Simulation summary

At the optB88-vdW level, intermetallic NbZnGa(100) (P4/nmm) (film 7.3 angstroms in thickness) shows a calculated E$_{gap}$ of 0.00 eV.

According to TM, NpOI (P4/nmm) (remark: doubtful) has a D(E) averaged from about 0.4 eV below to about 0.4 eV above E$_F$ of 1.199 states/eV per atom and a spin polarisation near the Fermi level of 99.99 %.

At the PET-OMat-S (machine-learned potential) level, HfTa$_3$C$_2$As$_2$ (P3m1) shows an elastic modulus C$_{44}$ of 164.7 GPa, a Poisson's ratio ν$_H$ in the Hill approximation of 0.234, a polycrystalline P-wave velocity of 5.458 km s⁻¹, a speed of sound (shear waves, polycrystal) of 3.216 km s⁻¹ and a Debye temperature (elastic) of 432.9 K.

According to hybrid DFT (HSE06), a neutral Rh vacancy defect (site 2 of 4) in Sc$_3$Rh$_7$P$_4$ (scandium rhodium phosphide) (C2/m) (28-atom simulation cell, with respect to the elemental phases) (remark: doubtful: it includes the strain energy of another functional's geometry) has a ΔE$_f$ of 2.32 eV.

At the hybrid DFT (HSE06) level, the (100) face of Ni$_5$Ge (nickel germanide) (C2/m) (film 7.4 angstroms in thickness) (remark: doubtful: the run may have ended in a false, metastable or unconverged electronic or spin state) shows a total magnetic moment per atom of 0.62 μ_B/atom.

At the HISS level, a neutral I vacancy defect in a sheet of Mg$_2$MnI$_6$ (magnesium manganese iodide) (36-atom simulation cell) shows a total magnetization of the cell of 19 Bohr magnetons and a maximum site-projected spin moment of 4.742 Bohr magnetons.

According to v2-sregTM, intermetallic Zr$_2$In (C2/m) has a calculated E$_{gap}$ of 0.00 eV.

At the TM level, intermetallic Ag$_5$PdAl$_9$ (R3) (remark: doubtful: it includes the strain energy of another functional's geometry) shows a formation energy of -0.03 eV per atom.